Calculated properties

| formula | symmetry | theory | ΔEf [eV atom⁻¹] |
|---|---|---|---|
| La4SOSe4 | Amm2 | DFT (LDA) | -2.3 |